{"compound": "HfZrO4", "space_group": "Pc", "system": "Al on Hf's site next to F on O's site, polar orthorhombic phase, Hf and Zr in alternate (001) planes, charge -1, spin 1/2, on the O site with 2 Hf and 1 Zr at a mean 2.11 Å, about C1 symmetry, nucleus: Zr with 6 O at 2.05 to 2.25 Å and 1 F at 2.56 Å, with the most spin", "method": "DD-PBE0 on HSE06 geometries", "remark": "hardly checked against measurements for such a metal; the orbital term is left out, and may be large; the isotropic part lacks core polarization", "b(⁹¹Zr) (axial hf coupling, A∥ = a + 2b) [MHz]": -16.4}
{"compound": "m-O2Zr", "system": "nitrogen–gallium defect pair (N_O–Ga_Zr), charge -1, spin 1/2, on the O site with 3 Zr at a mean 2.09 Å, about C1 symmetry, nucleus: Zr with 6 O at 2.05 to 2.30 Å and 1 N at 2.21 Å, 2.21 Å from the atom with the most spin", "method": "DD-PBE0 on HSE06 geometries", "remark": "this charge is never the stable one; the isotropic part lacks core polarization", "b(⁹¹Zr) (axial hf coupling, A∥ = a + 2b) [MHz]": 0.56}